Calculated properties

| Compound | Symmetry | Case | expt. | Theory | Remark | Result |
|---|---|---|---|---|---|---|
| TiCrCN | R3m | (11-20) surface, 5.9 Å film | - | PBEsol | not the ground state | computed VBM–CBM gap 0.00 eV |
| hexagonal lithium iodate | P6_3 | - | band gap 4.37 eV (298 K) | HSEsol | - | computed maximum gap around the Fermi energy 4.925 eV; computed energy gap between occupied and unoccupied states 4.925 eV |
| monoclinic CGe3Si3Sn | Cm | (010) face, 9.6 Å film | - | SevenNet-0 (machine-learned potential) | - | surface energy σ 0.67 J/m^2 |
| 3C-carborundum | F-43m | (110) face, 6.2 Å film, hydrogen-capped | - | PBEsol+D3 | doubtful: it includes the strain energy of another functional's geometry | γ (relative to bulk and molecular H2) 0.026 J/m^2 |
| trigonal BeSSe2Zn2 | P3m1 | (11-20) face, 5.7 Å film | - | PBEsol | - | surface energy σ 0.39 J/m^2 |
| HfMo2Si6 | C222 | - | - | optB88-vdW | doubtful: it includes the strain energy of another functional's geometry | enthalpy of formation -0.28 eV per atom |
| orthorhombic CoSiV | Pnma | (100) face, 6.0 Å film | - | PBEsol | - | vacuum work function 4.90 eV |
| hexagonal Co6MoW | P-6m2 | - | - | LDA | - | average DOS within approximately ±0.4 eV of the Fermi level 0.979 states/eV per atom; highest spin moment of any atom 0.005 μ_B |
| TiRh | P-6m2 | (11-20) surface, 8.6 Å film | - | WC | doubtful: it includes the strain energy of another functional's geometry | surface energy σ 1.93 J/m^2 |
| Hf2S4Se3TeZr2 | - | 2D form | - | PBE | - | average electron effective mass 0.35 m_0 |
| LaScH4 | R-3m | neutral La vacancy, 24-atom cell, from the pure elements | - | LDA | doubtful: it includes the strain energy of another functional's geometry | formation energy E_f 3.46 eV |
| trigonal BeSe2Zn | P3m1 | (11-20) face, 5.8 Å film | - | GLLB-SC | - | computed smallest direct gap 4.522 eV |